Simulation summary

| Crystal | Symmetry | Case | Functional | Remark | Calculated band gap [eV] | expt. |
|---|---|---|---|---|---|---|
| Ag2Cu3Al3 | No. 12 | - | PBEsol | - | 0.00 | - |
| GaInPSb | No. 160 | -0.8% [0001] uniaxial strain | rev-vdW-DF2 | - | 0.00 | - |
| WHfO4 | No. 13 | - | PBEsol | - | 0.00 | - |
| HgCdC2O6 | No. 148 | - | PW91 | - | 1.65 | - |
| A-type Y2O3 | - | - | GW (G0W0 from PBE) | - | 5.78 | Y2O3 (Ia-3): band gap = 5.6 eV (approximate) |
| LaScTiBiO6 | No. 6 | - | r2SCAN | - | 0.00 | - |
| berthierite (FeSb2S4) | Pnma | +1.2% biaxial strain in the (001) plane | PBE0 | - | 2.39 | - |
| Sr2TiSnO6 | No. 123 | at p = 2.5 GPa | PBEsol | doubtful: the k-points may have missed a band edge, or a crossing of bands | 2.95 | - |
| Ca4PtO6 | R-3c | - | HSE06@PBE | - | 4.17 | - |
| ordered Na0.6Li0.4F | No. 139 | - | HSE06 | - | 8.73 | - |
| 2H-WSe2 | P63/mmc | +2% biaxial strain in the (0001) plane, other dimensions held | PBE+D3(BJ) | - | 0.87 | unstrained WSe2 (2H, P63/mmc): band gap = 1.2 eV (bulk, indirect) |
| GaAlBN3 | No. 156 | at p = 4.5 GPa | HSE06@PBE | - | 4.74 | - |